Computed values

compound, symmetry, functional, theoretical band gap [eV]
La5YTa2O14, C2/m, HSE06@PBE, 5.25